{"compound": "a-InGaZnO₄ obtained at a quenching rate of 3 K ps⁻¹", "system": "Zn atom (bonded to 4 O; 2.98 Å from the defect) at an O vacancy holding two H (charge +2; as one H on metal and a hydroxyl; the missing O was bonded to 1 In, 1 Ga and 1 Zn; nearest metals In at 2.0 Å, Ga at 2.0 Å, Zn at 2.5 Å, Zn at 2.9 Å and Ga at 2.9 Å)", "method": "LAK on r2SCAN geometries", "remark": "such values missed their lab check; a learned potential made the glass", "nuclear quadrupole coupling constant C_Q of ⁶⁷Zn [MHz]": 30.6}